| Compound | Space group | Functional | Remark | Formation energy from the elements [eV/atom] |
|---|---|---|---|---|
| BaMnSO | P21/m | vdW-DF-C09 | doubtful: it includes the strain energy of another functional's geometry | -2.0 |
| AgAu₂Al | Cm, monoclinic | DFT-PBEsol | doubtful: it relaxed to a cell whose proportions differ from the given one's by over 8% | -0.2 |
| Mg₂Te₃O | P2₁, monoclinic | DFT-HSE06 | doubtful: it includes the strain energy of another functional's geometry | -1.1 |
| Sn₂TiO₄ | P4₂/mbc, tetragonal | DFT-r2SCAN | - | -2.2 |